crystal & method & remark & formation energy referenced to gas-phase CH4 and H2 [eV] \\
\hline
CH3CHCH3 adspecies on the Al termination of Ni2Al3(10-11) & optB88-vdW//rev-vdW-DF2 & the same calculation in rev-vdW-DF2 missed its lab check & 0.98 \\